First-principles data

r2SCAN on HSE06 geometries run on 4H-SiC, defect pair of interstitial nitrogen and interstitial nitrogen, 4H polytype, charge +1, spin 1/2, about C1 symmetry, nucleus: C with 4 Si at 1.79 to 1.91 Å, 2.79 Å from the atom with the most spin (remark: this charge is never the stable one) finished: spin density integrated over the atom's Voronoi cell = 0.033 electrons
r2SCAN on HSE06 geometries run on Si, defect pair of interstitial hydrogen and a substitutional tin dopant, charge 0, spin 1/2, about C3v symmetry, nucleus: Si with 4 Si at 2.34 to 2.37 Å and 1 H at 2.49 Å, 5.85 Å from the atom with the most spin, mean of 3 alike (remark: this charge is never the stable one; sensitive to the k-mesh) finished: spin density integrated over the atom's Voronoi cell = 0.022 electrons
DD-PBE0 on HSE06 geometries run on α-quartz SiO2, defect pair of an oxygen self-interstitial and carbon incorporated on the silicon sublattice, charge +1, spin 1/2, about C1 symmetry, nucleus: Si with 4 O at 1.59 to 1.71 Å, 2.44 Å from the atom with the most spin finished: spin density integrated over the atom's Voronoi cell = 0.003 electrons
DD-PBE0 on HSE06 geometries run on beta-Si3N4, platinum incorporated on the silicon sublattice, charge +1, spin 1/2, about Cs symmetry, nucleus: Pt with 4 N at 1.84 to 2.00 Å, part of the defect and with the most spin finished: spin density integrated over the atom's Voronoi cell = 0.394 electrons
HSE run on monoclinic HfO2, copper incorporated on the hafnium sublattice, charge -1, spin 1, about C1 symmetry, nucleus: Hf with 7 O at 2.04 to 2.24 Å, 3.08 Å from the atom with the most spin (remark: the ground state is unsure) finished: spin density integrated over the atom's Voronoi cell = -0.004 electrons, d-orbital spin population in the atom's PAW sphere = -0.005 electrons